{"compound": "GaY2Te", "space_group": "Cmcm", "system": "(001) surface, 4.1 Å thick film", "method": "PBEsol", "WF [eV]": 3.1}